{"formula": "m-HfO2 (001) slab in vacuum (P21/c, 8 cation layers)", "case": "H2O coverage of 2 per 26 Å² on each side", "xc": "r²SCAN on r²SCAN+rVV10 geometries", "remark": "not checked against measurements; sensitive to the arrangement of H", "absolute difference in E_vac between the top and bottom surfaces [eV]": 0.00}
{"formula": "single Zn atom on freestanding 1H-phase MoSe2 monolayer with two Se vacancies on opposite faces at nearest sites", "case": "as-landed position, N_sheet = 79 with PBC", "xc": "HSE06+rVV10 on r²SCAN+rVV10 geometries", "absolute HOMO level on the vacuum scale, atom side [eV]": -5.26, "lowest unoccupied eigenvalue aligned to the electrostatic vacuum potential on the atom's side [eV]": -4.16}
{"formula": "bare W(110)", "case": "HfCl4 adsorbed on a full inhibitor layer of butylphosphonic acid (bound by BuPO3H2 → PC4H10O3* + ½ H2; 5.4 per nm²), 1.48 nm² cell", "xc": "transition-state theory on optB88-vdW//r²SCAN+rVV10", "remark": "not checked against measurements; the reference layer relaxed to a lower form; with estimated vibrations", "log10 of the first-order rate constant for molecular desorption in s⁻¹ at 150 °C": 10.9, "log10 of the first-order rate constant for molecular desorption in s⁻¹ at 250 °C": 12.0, "log10 of the first-order rate constant for molecular desorption in s⁻¹ at 350 °C": 12.7}
{"formula": "bare (0001)-oriented cobalt surface", "case": "surface Co atom (bonded to 9 Co, and to Si and Cl of the adsorbate; 0.1 Å above the adsorbate-free surface's top heavy atom) beside reacted SiHCl3 (split into Cl2Si (on Co), H (on Co) and Cl (on Co)), coverage 1.19 × 10¹⁴ cm⁻²", "xc": "RPBE ΔSCF on r²SCAN+rVV10 geometries", "remark": "its lab check passed, but had no case like this; other products may be lower; about the mean of a spin-split line", "XPS chemical shift of Co 2p3/2 from the substrate component [eV]": -0.17}
{"formula": "dissociative ionization of gaseous La(SiH3)Cl2 into La(SiH3)Cl + Cl⁺ + 2 e⁻ by electron impact", "xc": "PBE0-D3(BJ)//ωB97X-D3(BJ)", "remark": "not checked against measurements", "Eth (thermochemical, 0 K) [eV]": 18.21}
{"formula": "amorphous Ga-Zn oxide (Ga:Zn = 1:5)", "case": "Zn atom (with a share of the trapped electrons; neighbours O at 1.95 and 2.11 Å; H at 2.01 Å; nearest metal Ga at 2.39 Å; 1.44 Å from the defect) at an O vacancy holding one H (charge -1; as H on metal; the missing O was bonded to 1 Ga and 3 Zn; nearest metals Zn at 1.4 Å, Zn at 1.9 Å, Zn at 2.0 Å, Ga at 2.3 Å and Zn at 3.3 Å)", "xc": "r²SCAN", "remark": "a learned potential made the glass; it may ionize in a larger cell; metals trap two of the electrons, and in HSE06 such forms are almost never as stable as charge +1", "change in atomic-sphere s occupancy Δns (same atom, with the defect minus without)": 0.14}
{"formula": "a-SiO2 with an OH site density of 4.1 sites/nm²", "case": "reaction Ru(PhEt)(Et-chd) → Ru(PhEt)* + Et-chd (Ru(PhEt)(Et-chd) = (1-ethyl-1,4-cyclohexadiene)(ethylbenzene)ruthenium) at a full inhibitor layer of butylphosphonic acid (bound by BuPO3H2 + OH* → PC4H10O3* + H2O; 3.4 per nm²), less one molecule per cell,, supercell area of 1.45 nm²", "xc": "rev-vdW-DF2//r²SCAN+rVV10", "remark": "not checked against measurements; one patch of a glass that a learned potential made; the separated products may be too high; the slab has a lower form", "reaction energy between isolated reactants and isolated products [eV]": 2.43}
{"formula": "diamond cubic silicon", "sg": "Fd-3m, No. 227", "case": "scandium interstitial (Sc_i), charge 0, spin 3/2, about Td symmetry, nucleus: Si with 4 Si at 2.32 to 2.35 Å, 4.82 Å from the atom with the most spin, mean of 4 alike", "xc": "HSE06", "remark": "the ground state is unsure; sensitive to the k-mesh; the isotropic part lacks core polarization", "²⁹Si isotropic hf coupling (Axx + Ayy + Azz)/3 [MHz]": -6.75, "anisotropic ²⁹Si hyperfine constant b (A∥ = a + 2b) [MHz]": 0.21}
{"formula": "dissociative electron ionisation of an isolated BBr molecule (products: B, Br⁺, 2 e⁻)", "xc": "PBE0-D3(BJ)//ωB97X-D3(BJ)", "remark": "not checked against measurements", "Eth (thermochemical, 0 K) [eV]": 16.16}
{"formula": "the first transition state in the aqueous cleavage of the Si-O bond of Si(NH2)(OH)2-OSiH3 (a cluster model of silicon oxynitride) by HF", "case": "3 further explicit waters, etchant at 1 mol/L, associative path; at this point: Si-F forms", "xc": "B3LYP-D4/C-PCM", "r(Si–O_leaving) [Å]": 1.617, "unsigned wavenumber of the imaginary mode [cm-1]": 88, "Si···F distance for the bond being formed [Å]": 2.490, "∠(incoming group···central atom–leaving group) [deg]": 79}
{"formula": "the reaction CHCH(C)O* → CHCHO* + C* on Rh(211)", "xc": "RPBE//rev-vdW-DF2", "activation barrier relative to the adsorbed reactant [eV]": 0.42}
{"formula": "m-Hf0.5Zr0.5O2 (001) slab in vacuum (P21/c, 6 cation layers)", "case": "alternating Hf/Zr layers, 1 × (3 O → 2 N) substitution per face per 27 Å² cell", "xc": "r²SCAN+rVV10", "remark": "not checked against measurements", "average bond length of 4-fold coordinated N at the surface with the lower vacuum level [Å]": 2.20, "average Bader charge QB of nitrogen with 4 neighbouring cations at the face where the vacuum level is lower [e]": -1.73, "average bond length of 2-fold coordinated O at the surface with the lower vacuum level [Å]": 2.03, "average Bader charge QB of oxygen with 2 neighbouring cations at the face where the vacuum level is lower [e]": -1.29}
{"formula": "Mo(110) surface with a 1/2 ML (2×1) oxygen overlayer in threefold sites", "case": "C atom (bonded to H, 2 C and Co; one of 5 alike) of intact adsorbed CoCp(CO)2, coverage 0.89 × 10¹⁴ cm⁻²", "xc": "r²SCAN ΔSCF on r²SCAN+rVV10 geometries", "remark": "its lab check passed, but had no case like this", "C 1s XPS peak position on a Fermi-referenced binding-energy scale calibrated with one measured line [eV]": 284.35}
{"formula": "a parallel bilayer of InSe with its upper layer shifted 1/6 of the cell's long diagonal from AbbA AbbA stacking", "case": "at -2% biaxial strain, sites lettered from the bottom, anions in capitals, AbbA BccB is at 1/3", "xc": "r²SCAN+rVV10", "remark": "not checked against measurements", "energy referenced to the AbbA BccB configuration [meV per unit cell]": 48.93, "van der Waals gap (distance between facing atomic planes) [Å]": 3.566, "electrostatic potential of the top vacuum region relative to the bottom one [mV]": -0.1}
{"formula": "gas-phase reaction between Al(CH3)3 and atomic Cl yielding Al(CH2)(CH3)2 and HCl by abstraction", "xc": "ωB97X-D3(BJ)", "q_Hirshfeld(Al) in product 1 [e]": 0.56, "distance between the newly bonded Cl and H atoms in the second product [Å]": 1.28, "Mayer bond order (MBO) of the newly formed Cl–H bond in the second product": 0.99, "net charge on Cl in the second product from Hirshfeld population analysis [e]": -0.13}
{"formula": "amorphous In-Ga-Zn-O (In:Ga:Zn = 1:1:4)", "case": "O atom (of those within 4 Å) whose 1s level changes most at an O vacancy (charge 0)", "xc": "r²SCAN with half a core hole", "remark": "such values missed their lab check; a learned potential made the glass; some sites may ionize in a larger cell; some sites include a lasting rearrangement of the glass", "O K-edge XAS centroid (528–548 eV, 1 eV broadening, calibrated to the measured ZnO peak, averaged over 16 sites) [eV]": 538.75, "minimum over 16 sites of the intensity-weighted mean energy of the O K-edge absorption in the 528–548 eV range, with 1 eV broadening and calibration to the measured ZnO peak [eV]": 538.01, "maximum over 16 sites of the intensity-weighted mean energy of the O K-edge absorption in the 528–548 eV range, with 1 eV broadening and calibration to the measured ZnO peak [eV]": 539.07, "1-standard-deviation spread in the center of gravity of the O K-edge absorption spectrum over 16 sites [eV]": 0.28, "mean O K-edge absorption centroid energy of the 4 O atoms bonded to 1 Ga and 3 Zn (window 528–548 eV, broadening 1 eV, energy scale calibrated to the measured peak of ZnO) [eV]": 538.84, "O K-edge XAS centroid (528–548 eV, 1 eV broadening, calibrated to the measured ZnO peak, averaged over the 4 O sites bonded to 4 Zn) [eV]": 538.69}
{"formula": "t-Hf0.5Zr0.5O2:Ba (P42/nmc) with 3.12% Ba on the cation sublattice and 1.56% charge-compensating V_O on the O sublattice", "case": "epitaxial constraint: polar phase (111), biaxial strain +1%, orientation of lowest energy for this phase, 1 SQS, Zr16Hf15BaO63", "xc": "PBEsol", "remark": "not checked against measurements; the tetragonal cell is distorted, and is tetragonal only on average", "shortest axis of the pseudocubic unit cell [Å]": 5.123, "intermediate edge length of the pseudocubic cell [Å]": 5.134, "max(apc, bpc, cpc) [Å]": 5.155}
{"formula": "gaseous Cu(nacnac)(NH3)⁺", "case": "doublet, cation of: ammine(N,N'-dimethyl-2,4-pentanediiminato)copper", "xc": "ωB97X-D3(BJ)", "vibrational zero-point energy [eV]": 6.304}
{"formula": "a-Si3N4 surface bearing 4.3 NH2 groups and 4.3 NH groups per nm²", "case": "reaction N-H* + Ru(EtCp)(dmpd) → N-Ru(dmpd)* + EtCpH (Ru(EtCp)(dmpd) = (2,4-dimethylpentadienyl)(ethylcyclopentadienyl)ruthenium) at a full inhibitor layer of acetic acid (bound by AcOH + NH2* → C2H3O2* + NH3; 4.3 per nm²), less one molecule per cell,, in-plane cell area 1.16 nm², pressure of the gas 10 Pa", "xc": "transition-state theory on r²SCAN+rVV10", "remark": "not checked against measurements; a spectator ligand has slipped on or left its metal; its edge-sharing tetrahedra may be unusually reactive; one patch of a glass that a learned potential made; the slab has a lower form; with estimated vibrations", "log10 of the net rate per site in s⁻¹ at 150 °C, for this reaction in the absence of competing ones": -26.9, "log10 of the net rate per site in s⁻¹ at 250 °C, for this reaction in the absence of competing ones": -22.2, "log10 of the net rate per site in s⁻¹ at 350 °C, for this reaction in the absence of competing ones": -19.1}
{"formula": "Ti(NH)Br* + H* -> Ti(NH)* + HBr* on N/Ti-terminated TiN (100)", "xc": "rev-vdW-DF2", "remark": "this method missed its lab check; freeing the products takes more than this barrier; only an estimate, as no saddle converged; a reactant or product has no intact minimum", "Ea relative to separately adsorbed reactants [eV]": 2.68}
{"formula": "oxygen on the arsenic site near the Al2O3/In0.5Ga0.5As(001) interface (As-terminated In0.5Ga0.5As)", "case": "depth 4.4 Å in the In0.5Ga0.5As, upper As-terminated (001) face against Al2O3, interface 1", "xc": "TASK", "remark": "one site in one model; includes a wider rearrangement of the stack; the same calculation in HSE06 missed its lab check", "trap energy ET − EV for the +1/-1 transition, with respect to the In0.5Ga0.5As valence band [eV]": 0.45}
{"formula": "w-Al0.75Sc0.25N with Be at 6.25% of the metal sites and charge-balancing vacancies at 2.08% of the N sites", "case": "relaxed lattice parameters and positions (zero stress), one Al33Sc12Be3N47 SQS, no configurational averaging", "xc": "HSE06", "remark": "this method missed its lab check", "computed VBM–CBM gap (counting any defect levels) [eV]": 3.53}
{"formula": "an isolated pair of neutral O and Pt atoms", "case": "lowest electronic state found, spin-unrestricted", "xc": "scalar-relativistic r²SCAN", "⟨S²⟩ value at R = 1.1 Å": 2.01, "⟨S²⟩ value at R = 1.2 Å": 2.02, "⟨S²⟩ value at R = 1.3 Å": 2.02, "⟨S²⟩ value at R = 1.4 Å": 2.03, "⟨S²⟩ value at R = 1.5 Å": 2.03}
{"formula": "orthorhombic Hf0.5Zr0.5O2(100) on amorphous Al2O3", "case": "Al atom (bonded to 5 O at 1.77 to 1.95 Å; 4.9 Å into the amorphous Al2O3 from the interface) in a stack", "xc": "PBEsol ΔSCF on HSE06 geometries", "remark": "atoms' shifts narrowly missed their lab check; one small model of the interface; the alloy is an ordered stand-in; the frozen core made Al's shifts 12% off in test molecules", "ΔEB(Al 2p) referenced to the average line position inside the a-Al2O3 layer [eV]": -0.07, "initial-state (IS) term of the Al 2p core-level shift (CLS) with the mean line inside the amorphous Al2O3 taken as zero [eV]": -0.06, "total minus initial-state Al 2p core-level shift (both relative to the mean line inside the amorphous Al2O3) [eV]": -0.01}